{"compound": "selenospinel CuRh2Se4", "system": "(110) plane strained biaxially by -0.5%", "method": "PBEsol", "strain energy per atom [meV per atom]": 0.303, "mean in-plane stress σ∥ (positive = tensile) [GPa]": -0.515}
{"compound": "La4Rh3", "space_group": "I-43d, No. 220", "system": "(110) plane strained biaxially by +1.5%", "method": "MACE-MPA-0 (machine-learned potential)", "strain energy per atom [meV per atom]": 2.657, "mean in-plane stress σ∥ (positive = tensile) [GPa]": 1.075}
{"compound": "Bi4AsO4I", "space_group": "C2/m, No. 12", "system": "+1.5% strain along [001], no Poisson relaxation", "method": "SevenNet-0 (machine-learned potential)", "strain energy per atom [meV per atom]": 0.956, "uniaxial stress σ (positive in tension) [GPa]": 0.961}
{"compound": "enargite Cu3AsS4", "system": "+1.5% equibiaxial strain in (001), other strain components zero", "method": "PET-MAD-S 1.6 (machine-learned potential)", "strain energy per atom [meV per atom]": 4.599, "mean in-plane stress σ∥ (positive = tensile) [GPa]": 2.617}